Calculated properties

crystal	system	theory	computed energy separation between the highest filled and lowest empty states [eV]	maximum site-projected spin moment [μ_B]
2H-GaAs	point defect Sb_Ga, 1 out of 18	DFT-HSE06	0.072	0.000